DFT results

| formula | space group | system | method | electron work function [eV] | observed |
|---|---|---|---|---|---|
| Cr$_3$IrN | Pm$\bar{3}$m, #221 | (111) surface plane | r²SCAN | 4.87 | - |
| Sc$_6$Fe$_2$Al | Immm, #71 | (110) surface plane | r²SCAN | 3.48 | - |
| Ca$_4$S$_3$ | R$\bar{3}$m, #166 | (01$\bar{1}$8) surface plane | r2SCAN+rVV10 | 2.30 | - |
| Hf$_2$SiAs$_3$ | P$\bar{4}$m2, #115 | (001) surface plane | r²SCAN | 5.38 | - |
| ZrMoGe | Pnma, #62 | (001) surface plane | r²SCAN | 4.15 | - |
| HfN | P6$_3$/mmc, #194 | (10$\bar{1}$2) surface plane | r²SCAN | 3.59 | HfN (Fm-3m): work function = 3.7 eV |
| MnFeB | C2/m, #12 | (10$\bar{2}$) surface plane | r²SCAN | 4.71 | - |
| bcc Fe | Im-3m | (411) surface | r²SCAN | 3.82 | Fe (Im-3m): work function = 4.5 eV (approximate value) |
| La$_4$Co | I4$_1$/amd, #141 | (101) surface plane, non-spin-polarized | r2SCAN+rVV10 | 2.87 | - |
| β-Ca | - | (211) surface plane | r²SCAN | 2.81 | Ca (fcc, Fm-3m): work function = 2.9 eV |
| SrZnGe | P-6m2 | (11-22) surface | r²SCAN | 3.43 | - |
| TmScIn | P6$_3$/mmc, #194 | (10$\bar{1}$0) surface plane | r²SCAN | 3.30 | - |
| Sc4ZnAl3 | R-3m | (10-10) surface | r²SCAN | 3.59 | - |
| MgPt$_7$Ge$_2$ | I4/mmm, #139 | (118) surface plane | r²SCAN | 5.10 | - |
| TiFe$_2$B$_4$ | Immm, #71 | (112) surface plane | r²SCAN | 4.73 | - |
| RhZn$_6$ | Cmmm, #65 | (221) surface plane | r2SCAN+rVV10 | 4.59 | - |
| Sc$_5$SiSe$_5$ | C2/m, #12 | (001) surface plane | r²SCAN | 4.39 | - |
| Pt$_4$Si | P4/nmm, #129 | (112) surface plane | r2SCAN+rVV10 | 5.49 | - |
| Tl2Cr3Te6 | C2/m | (001) surface | r²SCAN | 3.77 | - |
| Nb5GaB2 | I4/mcm | (102) surface | r²SCAN | 4.07 | - |
| Pr$_3$Bi$_2$Te | C2/c, #15 | (10$\bar{1}$) surface plane | r2SCAN+rVV10 | 3.37 | - |
| θ-Ni2Si | P63/mmc | (10-13) surface, no spin | GGA-PBEsol | 4.85 | Ni2Si (Pnma): work function = 4.94 eV |
| Zr8O3N2 | C2/m | (310) surface | r²SCAN | 3.10 | - |
| SmCuIn$_2$ | I4/mmm, #139 | (116) surface plane | r²SCAN | 3.70 | - |